Calculated properties

Formula  Symmetry  Functional  Remark  Highest Γ-point phonon frequency [cm^-1]
MgScAg2  P4/mmm, #123  PET-OMat-S (machine-learned potential)  without LO-TO splitting  216
LiTaRuSi  F-43m, #216  SG4  without LO-TO splitting  479